First-principles data

WMo₂Al (space group Ama2), +2.4% axial strain in the [001] direction by LDA => density of states within about 0.2 eV of the Fermi energy 0.448 states/eV per atom
YCl (space group R3̄m) by r2SCAN+D3(BJ) (remark: doubtful: the average over energy may be far from the value at the Fermi level itself, and can even change the other way) => density of states within about 0.2 eV of the Fermi energy 1.810 states/eV per atom
B2 NiAl by r2SCAN => density of states within about 0.2 eV of the Fermi energy 0.404 states/eV per atom, mean Fermi velocity ⟨v_F⟩ 7.156 10⁵ m/s
AuSi₂Sb₂ (space group C2/c) by PBE => density of states within about 0.2 eV of the Fermi energy 0.344 states/eV per atom
NbMoTe4 (space group P-6m2) by PBEsol => density of states within about 0.2 eV of the Fermi energy 0.543 states/eV per atom
BaPd₂ (space group Fd3̄m), in the CaPd₂ lattice by r2SCAN => density of states within about 0.2 eV of the Fermi energy 0.113 states/eV per atom
MnFeNi6 (space group P4/mmm), +3.6% uniaxial strain along [001] by r2SCAN => density of states within about 0.2 eV of the Fermi energy 0.468 states/eV per atom, DOS spin polarization near E_F -38.56 %, maximum local spin moment 3.688 Bohr magnetons
Au₇In₃ (space group C2) by PBE => density of states within about 0.2 eV of the Fermi energy 0.281 states/eV per atom
AuCu3-type ScIn3 (space group Pm-3m), -1.5% biaxial strain in the (111) plane, other dimensions held by r2SCAN (remark: doubtful) => density of states within about 0.2 eV of the Fermi energy 0.473 states/eV per atom, mean Fermi velocity ⟨v_F⟩ 6.020 10⁵ m/s
ZrWTi₂C₄ (space group R3̄m) by PBEsol => density of states within about 0.2 eV of the Fermi energy 0.280 states/eV per atom
TiTaAl₄ (space group Amm2), -2% axial strain in the [010] direction by vdW-DF-C09 => density of states within about 0.2 eV of the Fermi energy 0.418 states/eV per atom
Pt3Cu3SnSb (space group Pmm2) by PBEsol => density of states within about 0.2 eV of the Fermi energy 0.460 states/eV per atom